Computed values

| formula | space group | system | functional | remark | result |
|---|---|---|---|---|---|
| bare Ru(10$\bar{1}$0) substrate | - | ordered monolayer of the amine C12H27N (R-NH2 → RNH2*, R = dodecyl), 1-molecule cell, 4.36 molecules/nm² | rev-vdW-DF2 | this kind of calculation missed its lab check | monolayer thickness d between the uppermost atoms of the uncoated substrate and of the molecules, neglecting H 14.1 angstrom |
| tetragonal hafnium(IV) silicate (HfSiO$_4$) | I4$_1$/amd | Ar$_\text{i}$ | DD-RSH-CAM | the carriers may be the host's own; a lower state may be missing; the guest may have taken a host atom's site; this method missed its lab check | transition level ε(2+/0) measured from the VBM 2.80 eV; transition level ε(2+/0) measured down from the CBM 6.09 eV |
| Ir(111) with a (2×2) O adlayer at quarter-monolayer coverage in fcc hollows | - | band of the C-H stretch of CH2 bonded to two C (the 2nd highest in wavenumber of 3 such; one mode per cell) at the reacting site after the step Ru(EtCp)2 → C14H17Ru* + H* (Ru(EtCp)2 dissociates at a C-H bond of an ethyl's CH3), supercell cross-section 1.0 nm² | PBEsol | not checked against measurements; the product may have lower forms | I$_{IR}$ per cell (E ⊥ surface) 6.3 km/mol |
| amorphous In-Ga-Zn oxide (In:Ga:Zn = 1:4:1) | - | O atom (bonded to 1 In and 3 Ga at 1.88 to 2.45 Å), defect-free, quenched sample 7 | r²SCAN | such values missed their lab check; a learned potential made the glass | NQCC C_Q for ¹⁷O -3.33 MHz; electric-field-gradient (EFG) asymmetry η 0.86 |
| 1T-hafnium(IV) sulfide | P$\bar{3}$m1 | Ag$_\text{Hf}$, growth conditions chosen to minimise the dopant's formation energy, chemical potentials of -0.09 eV (Ag) and -5.1 eV (Hf) referenced to the elements | r2SCAN+rVV10 with HSE06 band edges | a lower state may be missing; not checked against measurements | defect formation energy ΔH$_D$,q (q = -2, E$_F$ = E$_V$) 3.69 eV; defect formation energy ΔH$_D$,q (q = -3, E$_F$ = E$_V$) 5.07 eV |
| orthorhombic molybdenum mononitride (MoN) | Pnma | interstitial Br diffusion, Br on the N site with that atom kicked out in the ground state, along the fastest diffusion direction, [010], HBr and H$_2$ at 1 bar each, assuming a dilute solution and no compound formation | PBEsol + harmonic transition-state theory on rescaled r2SCAN geometries and vibrations | not checked against measurements; the defect's cell may have distorted, which slightly raises its energy; the small cell strains the interstitial, raising its energy; the small cell strains the saddle, raising its energy; the barrier along one axis is at rougher settings; one hop wasn't confirmed by a DFT saddle, so a barrier may be higher; a lower path may have been missed | log10 P (permeability in atoms/m/s, T = 100 °C) -165.7; log10 P (permeability in atoms/m/s, T = 400 °C) -84.6; log10 P (permeability in atoms/m/s, T = 800 °C) -47.0 |
| gaseous MoO2(OiPr) | - | name: isopropoxodioxomolybdenum | binary-encounter-Bethe (BEB) theory on G0W0 levels//ωB97X-D3(BJ) | not checked against measurements | Maxwellian electron-impact ionization rate coefficient at T$_e$ = 2 eV 3e-16 m³/s; Maxwellian electron-impact ionization rate coefficient at T$_e$ = 3 eV 2.7e-15 m³/s; Maxwellian electron-impact ionization rate coefficient at T$_e$ = 5 eV 2e-14 m³/s; Maxwellian electron-impact ionization rate coefficient at T$_e$ = 10 eV 1.1e-13 m³/s |
| a-InGaZnO (In:Ga:Zn = 2:1:3) | - | O atom (bonded to 1 In and 2 Zn; 3.71 Å from the defect) at interstitial H (charge -1; as a hydroxyl; nearest metals Zn at 2.4 Å, Ga at 2.4 Å, Zn at 2.4 Å, Zn at 2.7 Å and Ga at 3.1 Å) | LAK on r2SCAN geometries | such values missed their lab check; a learned potential made the glass; it may ionize in a larger cell; metals trap two of the electrons, and in HSE06 such forms are almost never as stable as charge +1 | NQCC C_Q for ¹⁷O 5.00 MHz |